First-principles data

Crystal  Symmetry  System  Theory  Remark  Result
Fe3Co2  -  film, in (0001) orientation,, ~8 Å thick ({111} of the parent cubic lattice), outermost Co replaced by Ni  GGA-PBEsol  -  density of states N(E) averaged over approximately EF ± 0.2 eV 0.887 states/eV per atom; spin polarization near the Fermi level -69.29 %; highest spin magnetic moment among all atomic sites 2.753 Bohr magnetons
anti-CdI2-type Ag2F  -  (10-10) surface, slab thickness = 12.7 Å  GGA-PBEsol  -  density of states N(E) averaged over approximately EF ± 0.2 eV 0.112 states/eV per atom
η-AuSn4  Ccce  (001) surface, 13.1 Å film  GGA-PBEsol  -  density of states N(E) averaged over approximately EF ± 0.2 eV 0.466 states/eV per atom
B33 ZrNi  Cmcm  (001) surface, 8.1 Å film  GGA-PBE  -  density of states N(E) averaged over approximately EF ± 0.2 eV 0.966 states/eV per atom
Hf2CN  C2/m, No. 12  (010) surface, slab thickness = 8.1 Å  rev-vdW-DF2  doubtful  density of states N(E) averaged over approximately EF ± 0.2 eV 0.351 states/eV per atom
Rh3Si2  -  film, in (0001) orientation,, t ≈ 10 Å, outermost Rh atoms replaced with Pt  rSCAN  -  density of states N(E) averaged over approximately EF ± 0.2 eV 0.260 states/eV per atom
LaFeSi  -  film, in (100) orientation,, ≈8-Å-thick layer, indices in the ordered crystal's lattice basis  PW91  -  density of states N(E) averaged over approximately EF ± 0.2 eV 1.188 states/eV per atom
TiGeSi  C2/c, No. 15  (001) surface, slab thickness = 4.4 Å  GGA-PBEsol  -  density of states N(E) averaged over approximately EF ± 0.2 eV 0.757 states/eV per atom
ScPdZn  Cmcm, No. 63  (100) surface, slab thickness = 6.4 Å  GGA-PBEsol  -  density of states N(E) averaged over approximately EF ± 0.2 eV 0.784 states/eV per atom
BaCo2As2  I4/mmm  (101) surface, 7.4 Å film  GGA-PBEsol  doubtful  density of states N(E) averaged over approximately EF ± 0.2 eV 0.608 states/eV per atom
Ag3Sb  Pmmn, No. 59  (100) surface, slab thickness = 4.8 Å  PBE+D3(BJ)  -  density of states N(E) averaged over approximately EF ± 0.2 eV 0.202 states/eV per atom
alpha-TiBr3  -  two-dimensional crystal, 1-layer  PBE+D3(BJ)  -  density of states N(E) averaged over approximately EF ± 0.2 eV 0.753 states/eV per atom; spin polarization near the Fermi level 100 %; highest spin magnetic moment among all atomic sites 0.853 Bohr magnetons